| formula | symmetry | case | theory | computed Eg [eV] |
|---|---|---|---|---|
| AlBN2 | #156 | P = 2 GPa | GW (G0W0@PBE) | 5.52 |